Simulation summary

Compound  Space group  System  Theory  Remark  Result
copper indium gallium sulfide (Cu2InGaS4)  I-42m  external pressure of 6 GPa  HSE06  -  calculated E_g (direct) 1.735 eV; harmonic average of the effective mass of holes over crystal directions 0.428 m₀
Ta-W-Ti compound Ta3W3Ti2  Immm  -  PBEsol  -  volume 16.5 Å3/atom
calcium copper iron germanide (CaCuFeGe2)  I-4m2  (001) plane strained biaxially by -2.4%  r²SCAN  not the ground state; doubtful  volume 17.0 Å3/atom
barium tin titanium oxide (BaSnTi2O6)  Cm  -  WC  -  calculated electronic band gap 1.74 eV